Calculated properties

With DFT-HSE06, we obtain for Cu3 Hf1 Na1 Se4 [P-43m] a calculated E$_g$ (direct) of 2.79 eV, a mass per unit volume of 5.39 g/cm³ and an E$_{hull}$ (compound itself excluded from the hull) of 29 meV atom⁻¹.

Calculations on Mn1 O6 Pd1 Pt2 [Cmmm] with r2SCAN+U yield a formation enthalpy of -1.1 eV atom⁻¹.

With DFT-HSE06, we obtain for Ga1 In1 S2 [Pnma] a calculated band gap E$_g$ of 2.5 eV.

With r2SCAN, from the optical spectrum, we obtain for Ca2 P5 Th4 [R-3m] an intraband plasma energy ħω_p of 3.16 eV.

With DFT-r2SCAN, we obtain for As1 Bi2 In2 Na2 Sb5 [P2$_1$/m] a shear modulus μ of 12 GPa and an E of 31 GPa.

With DFT-r2SCAN, we obtain for Ca1 Ni1 Pb3 [Pm-3m] a mass per unit volume of 8.61 g/cm³, an E$_{hull}$ (compound itself excluded from the hull) of 246 meV atom⁻¹, a cohesive energy of the solid of 3.12 eV atom⁻¹ and a Fermi-level density of states of 0.28 per eV per atom.

With HSE06 with spin-orbit coupling, we obtain for O5 Os1 Tl4 [I4] a uniaxial spin fraction at the CB edge (HSE06) of 99 %, a conduction-band-edge spin splitting calculated with HSE06 of 120 meV, an energy gap E$_g$ from the HSE06 hybrid functional with spin–orbit interaction of 1.25 eV, a VBM spin splitting (HSE06) of 108 meV, a linear spin-splitting coefficient at the conduction band minimum (HSE06) of 0.61 eV Å and an overall uniaxial spin fraction at the conduction band minimum in HSE06 of 40 %.

With DFT-r2SCAN, we obtain for Be1 Co2 N2(10-1) [Pm] (remark: may be polar) a surface energy σ of 1.0 J/m².

Calculations on Cd1 Gd2 O4 [Fd-3m] with DFT-r2SCAN yield a maximum local moment m$_{max}$ of 6.85 μ_B, a saturation magnetization of 0.00 T and an energy gain of the FM state over the most stable alternative spin configuration of -4 meV per magnetic atom.

With DFT-r2SCAN, we obtain for La2 Ni1 O6 Ti1 [P-1] a mass per unit volume of 6.57 g/cm³, an E$_{hull}$ (compound itself excluded from the hull) of 14 meV atom⁻¹ and a cohesive energy of the solid of 6.62 eV atom⁻¹.

Calculations on Ge2 Te3 Tl1 [P-31m] with r2SCAN+rVV10 yield an atomic volume of 33 Å³ per atom.

Calculations on K4 Pd2 S1 Se2 Te1(011) [Pmm2] with r2SCAN+rVV10 yield a surface energy σ of 0.4 J/m².